{"compound": "Ag₂BeSiS₄", "space_group": "I4̄, No. 82", "system": "hydrogen interstitial defect, defect formation energy minimized over growth conditions", "method": "r2SCAN with HSE06 band edges", "defect formation energy at the valence band maximum (q = +1) [eV]": 0.30, "defect formation energy at the valence band maximum (q = 0) [eV]": 2.71, "defect formation energy at the valence band maximum (q = -1) [eV]": 3.94}
{"compound": "cubic dicalcium germanide", "system": "nitrogen-on-germanium substitution, defect formation energy minimized over growth conditions", "method": "r2SCAN with HSE06 band edges", "defect formation energy at the valence band maximum (q = +1) [eV]": 1.35, "defect formation energy at the valence band maximum (q = 0) [eV]": 2.36}
{"compound": "ordered AgIn₀.₅Al₀.₅Se₂", "space_group": "I4̄, No. 82", "system": "vacancy on the aluminum sublattice, defect formation energy minimized over growth conditions", "method": "r2SCAN+rVV10 with HSE06 band edges", "remark": "further charges may be stable", "defect formation energy at the valence band maximum (q = 0) [eV]": 2.01, "defect formation energy at the valence band maximum (q = -1) [eV]": 2.71, "defect formation energy at the valence band maximum (q = -2) [eV]": 3.72, "defect formation energy at the valence band maximum (q = -3) [eV]": 5.16}
{"compound": "scandium niobate (ScNbO₄)", "space_group": "Pnc2, No. 30", "system": "vacancy on the scandium sublattice, defect formation energy minimized over growth conditions", "method": "r2SCAN with HSE06 band edges", "defect formation energy at the valence band maximum (q = +2) [eV]": 2.73, "defect formation energy at the valence band maximum (q = +1) [eV]": 4.11, "defect formation energy at the valence band maximum (q = 0) [eV]": 5.26, "defect formation energy at the valence band maximum (q = -3) [eV]": 10.37}